DFT results

DFT-r2SCAN run on double perovskite Ba2MgWO6 (space group Fm-3m) finished: magnetic moment per atom = 0.00 μB/atom
DFT-r2SCAN run on AlLa3MgSe7 (space group P6_3, No. 173) finished: 58.4 nm reflectivity calculated with time-dependent DFT = 3.3 %, 30.4 nm reflectivity calculated with time-dependent DFT = 0.43 %, TD-DFT optical penetration depth δp at λ = 58.4 nm = 15.5 nm, TD-DFT optical penetration depth δp at λ = 30.4 nm = 79.9 nm, α⁻¹(30.4 nm)/α⁻¹(58.4 nm) = 5.2
DD-RSH-CAM with spin-orbit coupling run on Ge2O6Po (space group P-31m, No. 162) finished: calculated DD-RSH-CAM direct–fundamental gap difference Eg,dir − Eg = 0.15 eV
DFT-r2SCAN run on AlCaSi (space group P6_3/mmc, No. 194) finished: V/N = 22.4 Å³ per atom
linear response in r2SCAN run on AlLa3O (space group Pm-3m, No. 221) finished: total EPC strength = 0.31
DFT-PBEsol run on AlBr3Sc3 (space group Pm-3m, No. 221) finished: theoretical density = 4.10 g cm⁻³, Fermi-level density of states = 0.24 per eV per atom
r2SCAN+rVV10 run on Ba3CdLa8Se16 (space group P-4, No. 81) finished: formation energy from the elements = -2.23 eV per atom
r2SCAN+rVV10 run on MgTeZr2 (space group Fm-3m, No. 225) finished: theoretical density = 6.34 g cm⁻³, formation energy ΔEcp relative to the most competing phases = 482 meV per atom, cohesive energy (E_coh) = 4.17 eV per atom, Fermi-level density of states = 1.00 per eV per atom
DFT-PBEsol run on NaBe2As2 (space group I4/mmm) finished: magnetic moment per atom = 0.00 μB/atom
r2SCAN+rVV10 run on BaCuLuS3 (space group Cmcm, No. 63), temperature: 300 finished: κ-weighted median phonon MFP (r2SCAN, BTE, 300 K) = 23.6 nm
DFT-r2SCAN run on AuBiAs6P8 (space group Pnma) finished: formation energy from the elements = -0.02 eV per atom
DFT-r2SCAN run on LuS2Y (space group R-3m, No. 166) finished: magnetic moment per atom = 0.00 μB/atom